Calculated properties

Within DFT-PBEsol, Ca2Pd [I4/mmm, tetragonal] (wavelength: 633, thickness: 10) is found to have a minimum plasma frequency over polarization directions of 3.78 eV, a width of the transparency window above the lowest plasmon of 0.00 eV, a reflectance at 633 nm of 69 %, a localised surface plasmon Q factor (−ε1/ε2) for 633 nm light of 1.34, a CIE 1976 lightness (L*) of 83 and an a* (redness/greenness) of -1. CaLuC4 [I41/amd, tetragonal] was studied in DFT-r2SCAN, where its minimum plasma frequency over polarization directions equals 3.32 eV, its total solar absorptance of a smooth, flat surface equals 35 %, its localised surface plasmon Q factor (−ε1/ε2) for 633 nm light equals 3.32, its reflectance at 633 nm equals 77 % and its luminous transmittance in daylight (10 nm film) equals 92 %. Within DFT-PBEsol, YAlSi3 [Imma, orthorhombic] (wavelength: 300, thickness: 10) is found to have a minimum plasma frequency over polarization directions of 5.07 eV, a middle principal plasma frequency normalised by the highest of 0.89, a reflectance at 300 nm of 67 %, a localised surface plasmon Q factor (−ε1/ε2) for 300 nm light of 0.85, a CIE 1976 lightness (L*) of 88 and an a* (redness/greenness) of 1. Within DFT-r2SCAN, Rb4HCl2 [R-3m] is found to have a minimum plasma frequency over polarization directions of 0.01 eV, a total solar absorptance of a smooth, flat surface of 75 %, a localised surface plasmon Q factor (−ε1/ε2) for 633 nm light of 0.00, a reflectance at 633 nm of 17 % and a variation of reflectance R with polarisation at 633 nm of 49 points. Within DFT-PBEsol, CaNiGeH [P4/nmm, tetragonal] (wavelength: 633, thickness: 10) is found to have a minimum plasma frequency over polarization directions of 1.93 eV, a reflectance at 633 nm of 50 %, a localised surface plasmon Q factor (−ε1/ε2) for 633 nm light of 0.24, a CIE 1976 lightness (L*) of 69, an a* (redness/greenness) of 9 and a b* value of 4. Within DFT-PBEsol, Li2AlSb [F-43m, cubic] (wavelength: 250, thickness: 10) is found to have a minimum plasma frequency over polarization directions of 4.86 eV, a reflectance at 250 nm of 70 %, a localised surface plasmon Q factor (−ε1/ε2) for 250 nm light of 1.66, a CIE 1976 lightness (L*) of 88, an a* (redness/greenness) of 1 and a b* value of 13. Within DFT-PBE, Hg3Ge [R-3m, rhombohedral] (wavelength: 633, thickness: 10) is found to have a minimum plasma frequency over polarization directions of 2.87 eV, a reflectance at 633 nm of 43 %, a localised surface plasmon Q factor (−ε1/ε2) for 633 nm light of 1.01, a CIE 1976 lightness (L*) of 73, an a* (redness/greenness) of -1 and a b* value of 0.00. Zr2CdTe [Fm-3m] (wavelength: 633, thickness: 10) was studied in DFT-PBEsol, where its minimum plasma frequency over polarization directions equals 4.20 eV, its reflectance at 633 nm equals 74 %, its localised surface plasmon Q factor (−ε1/ε2) for 633 nm light equals 1.12, its CIE 1976 lightness (L*) equals 84, its a* (redness/greenness) equals 6 and its b* value equals 4.